Simulation summary

When Mg2CdZnS4 in P3m1 ((0001) in-plane biaxial strain of -1.2%) is calculated with HSE06, the calculated minimum direct band gap is 3.004 eV, the harmonic mean of the directional hole effective masses is 0.671 m₀, the E_strain is 2.502 meV/atom and the average in-plane stress (tensile positive) is -1.371 GPa.